compound & symmetry & method & computed smallest direct gap [eV] \\
\hline
trigonal TiSi4C5 & P3m1 & HSE06 hybrid DFT & 1.949 \\